DFT results

## amorphous InGaZnO4 of low density (5.53 g/cm³), O atom (bonded to 1 In and 2 Ga; 2.67 Å from the defect) at an O vacancy holding one H (charge -1; as H on metal; the missing O was bonded to 2 In, 1 Ga and 1 Zn; nearest metals Zn at 1.6 Å, In at 2.0 Å, In at 2.7 Å, Ga at 3.3 Å and Zn at 3.4 Å)
HSE06 on r2SCAN geometries results
remark: such values missed their lab check; a learned potential made the glass; metals trap two of the electrons, and in HSE06 such forms are almost never as stable as charge +1; includes a lasting rearrangement of the glass; the sign means little, as η is near 1
¹⁷O C_Q: 3.85 MHz